DFT results

At the PW6B95-D3(BJ)//ωB97X-D3(BJ) level, the product complex of the gas-phase ligand exchange Pt(CH3)2(cod) + BCl3 → Pt(CH3)(cod)Cl + BCl2CH3 (singlet; cod: 1,5-cyclooctadiene) (remark: not checked against measurements) shows an enthalpy at 298 K relative to the separated reactants of -91.5 kJ/mol.
At the r²SCAN-D4//ωB97X-D3(BJ) level, the precursor complex in the gas-phase ligand metathesis of MoI₄ with SiH(CH₃)₃ giving MoHI₃ and SiI(CH₃)₃ (triplet) (remark: not checked against measurements) shows an enthalpy at 298 K relative to the separated reactants of -30.7 kJ/mol.
At the r²SCAN-D4//ωB97X-D3(BJ) level, the reactant complex (RC) of CoCl₂ + (CH₃)₂NNH₂ → Co(CH₃N(CH₃)NH)Cl + HCl, a gas-phase protolysis (quartet) (remark: not checked against measurements) shows an enthalpy at 298 K relative to the separated reactants of -135.3 kJ/mol.
At the PBE0-D3(BJ)//ωB97X-D3(BJ) level, the product complex of the gas-phase ligand exchange Rh(hfac)(CO)2 + SiH2I2 → RhI(CO)2 + SiH2IOC(CF3)(CHC(CF3)(O)) (singlet; hfac: hexafluoroacetylacetonate) (remark: not checked against measurements) shows an enthalpy at 298 K relative to the separated reactants of -47.0 kJ/mol.